When BiMnGaO5 (Pbam, orthorhombic) (temperature: 300) is calculated with Boltzmann equation in r2SCAN+U, the average frequency-normalised phonon broadening at room temperature at the r2SCAN+U level is 2.4 % and the relative contribution of phonon coherences to the lattice thermal conductivity at room temperature (BTE, r2SCAN+U) is 15.29 %.